Task: estimate the r2SCAN meta-GGA result for ScCuBaTe2S (space group Cmcm).
Answer: density 5.58 g/cm³, energy above competing phases 33 meV/atom and cohesive energy 4.42 eV/atom

Q: What does r2SCAN meta-GGA give for MnCu2Zn (space group P4/mmm)?
A: The density is 8.00 g/cm³, the cohesive energy is 3.19 eV/atom and the states at Fermi level is 0.31 per eV per atom.

Task: estimate the r2SCAN meta-GGA result for CoSr2N2 (space group I4/mmm).
Answer: density 4.69 g/cm³, energy above competing phases -11 meV/atom and cohesive energy 4.26 eV/atom

Task: estimate the r2SCAN meta-GGA result for FeGe2N4 (space group I-42d).
Answer: density 5.25 g/cm³, energy above competing phases 284 meV/atom, cohesive energy 4.38 eV/atom and states at Fermi level 0.27 per eV per atom

Q: What does r2SCAN+rVV10 give for GdNa3Br6 (space group R-3)?
A: The density is 3.82 g/cm³, the energy above competing phases is 27 meV/atom and the cohesive energy is 3.56 eV/atom.

Q: What does DFT (PBE) give for W3TaLiB5 (space group P-1)?
A: The density is 12.69 g/cm³, the cohesive energy is 7.04 eV/atom and the states at Fermi level is 0.24 per eV per atom.

Task: estimate the r2SCAN meta-GGA result for Li2SiN2 (space group P42/nmc).
Answer: density 2.78 g/cm³, energy above competing phases 224 meV/atom and cohesive energy 4.37 eV/atom

Task: estimate the r2SCAN meta-GGA result for KCuAu3Zn (space group P-6m2).
Answer: density 10.61 g/cm³, cohesive energy 2.96 eV/atom and states at Fermi level 0.34 per eV per atom

Q: What does r2SCAN meta-GGA give for BeCeB5 (space group I4/mmm)?
A: The density is 4.46 g/cm³, the energy above competing phases is 146 meV/atom, the cohesive energy is 5.92 eV/atom and the states at Fermi level is 0.29 per eV per atom.

Task: estimate the r2SCAN meta-GGA result for Ga3AuEu (space group I4mm).
Answer: density 9.09 g/cm³, energy above competing phases -23 meV/atom, cohesive energy 3.44 eV/atom and states at Fermi level 0.46 per eV per atom

Task: estimate the DFT (PBE) result for YMgScO4 (space group Cmc21).
Answer: density 4.54 g/cm³, energy above competing phases 62 meV/atom and cohesive energy 6.44 eV/atom

Task: estimate the r2SCAN meta-GGA result for In3HgNa2 (space group P3m1).
Answer: density 6.37 g/cm³, energy above competing phases 7 meV/atom, cohesive energy 1.87 eV/atom and states at Fermi level 0.37 per eV per atom

Q: What does r2SCAN meta-GGA give for AgUO6P (space group P4/nmm)?
A: The density is 4.18 g/cm³, the energy above competing phases is -21 meV/atom and the cohesive energy is 5.62 eV/atom.

Q: What does r2SCAN meta-GGA give for BiPb2K2Sb (space group P3m1)?
A: The density is 5.81 g/cm³, the energy above competing phases is 7 meV/atom and the cohesive energy is 2.43 eV/atom.

Q: What does r2SCAN meta-GGA give for CrO2H2 (space group C2/m)?
A: The density is 3.16 g/cm³, the energy above competing phases is 233 meV/atom and the cohesive energy is 4.08 eV/atom.

Task: estimate the r2SCAN meta-GGA result for Al2ZnBeRh4 (space group I4/mmm).
Answer: density 8.88 g/cm³, cohesive energy 5.14 eV/atom and states at Fermi level 0.246 per eV per atom